Calculated properties

a free-standing (111) film of 4 cation layers cut from brookite (Pbca) TiO2, indexed on a 9.2 × 5.4 × 5.1 Å cell, with 7 H2O taken up on each face per 74 Å² cell by r2SCAN+rVV10 (remark: not checked against measurements; some molecules are loosely bound and turn easily; sensitive to the arrangement of H; the k-mesh can miss a band edge) → mean IE of the two faces 7.01 eV, electron affinity averaged over both surfaces 4.14 eV, calculated bandgap (counting any surface states) 2.87 eV